Q: What does r2SCAN+rVV10 give for polar orthorhombic (Pca21) HfO₂ with Sr on 3.12% of the cation sites and compensating vacancies on 1.56% of the O sites ((111) epitaxial film, biaxial strain of 0%, alloy modelled by one Hf₃₁SrO₆₃ SQS, spatially uniform switching by oxygen transit through the metal planes, via Pbcm)?
A: The anion switching displacement relative to the cations (mean) is 0.684 Å and the effective charge per anion over the polarization reversal path is -2.04 e.